Computed values

Calculations on In6P5As in Cm with PET-MAD-S 1.6 (machine-learned potential) yield a formation energy of -0.37 eV/atom.